{"compound": "AgVOF4", "space_group": "P21/c", "method": "DFT-r2SCAN", "magnetic moment [μB/atom]": 0.0}
{"compound": "trigonal MoS2Se2V", "space_group": "P3m1, No. 156", "method": "PBE+D3(BJ)", "magnetic moment [μB/atom]": 0.1}
{"compound": "tetragonal Co3Ni3PdZn", "space_group": "P4mm, No. 99", "method": "DFT-PBEsol", "magnetic moment [μB/atom]": 0.9}
{"compound": "rhombohedral Co15Gd2Ni2", "space_group": "R-3m, No. 166", "method": "PBE+U", "magnetic moment [μB/atom]": 0.5}
{"compound": "FeCoMnNi", "space_group": "Pmmm", "system": "+2% uniaxial strain along [100]", "lab value": "unstrained FeCoMnNi (fcc, Fm-3m): saturation moment per atom 0.19 μB (as-cast, not at 0 K)", "method": "DFT (LDA)", "magnetic moment [μB/atom]": 1.0}
{"compound": "rhombohedral Bi2FeO6Ru", "space_group": "R3, No. 146", "method": "WC", "magnetic moment [μB/atom]": 0.4}
{"compound": "orthorhombic BiCoMn2O6", "space_group": "Cmc21, No. 36", "method": "DFT-r2SCAN", "magnetic moment [μB/atom]": 0.4}
{"compound": "orthorhombic N4VZr3", "space_group": "Cmmm, No. 65", "method": "DFT-PBE", "magnetic moment [μB/atom]": 0.2}
{"compound": "cubic MnN2O6", "space_group": "Pa-3, No. 205", "system": "uniaxial strain ∥ [111]: +1%", "method": "DFT-PBEsol", "magnetic moment [μB/atom]": 0.6}
{"compound": "tetragonal AlFeLa2O6", "space_group": "P4/mmm, No. 123", "method": "rSCAN", "magnetic moment [μB/atom]": 0.5}
{"compound": "LaCoO3", "space_group": "Imma", "system": "-1.5% biaxial strain in the (010) plane", "lab value": "LaCoO3 (perovskite, pseudocubic): saturation moment per atom 0.7 μB (10 K, per Co, at 25 kOe in plane; epitaxial film, tensile-strained on SrTiO3/Si(100), SQUID magnetometry)", "method": "DFT-r2SCAN", "magnetic moment [μB/atom]": 0.3}
{"compound": "rhombohedral MnO3V", "space_group": "R-3, No. 148", "system": "P = 6 GPa", "method": "DFT-PBE", "magnetic moment [μB/atom]": 0.8}